First-principles data

formula, symmetry, system, theory, result
MgCrPd6(100) surface, No. 123, "MgCrPd2-terminated, with 4 Pd beneath and, on the other side, terminated by 4 Pd, with MgCrPd2 beneath", DFT-r2SCAN, average surface formation energy 1.68 J m⁻²; average isotropic surface stress (positive = tensile) 1.9 N/m
KYGeS4(001) surface, No. 4, "K-terminated, with S beneath, from the bulk band edges", DFT-HSE06, ionization potential (IP) 4.72 eV
CuHg2GaSe4, No. 82, -, r2SCAN+rVV10, E_form -0.40 eV/atom
wurtzite AlN, -, Zr_Al-N_i pair, DFT-HSE06, (2+/+) CTL above the VBM 0.74 eV; (2+/+) CTL below the CBM 4.86 eV; (+/0) CTL above the VBM 1.89 eV; (+/0) CTL below the CBM 3.71 eV; (0/2−) CTL above the VBM 4.36 eV; (0/2−) CTL below the CBM 1.23 eV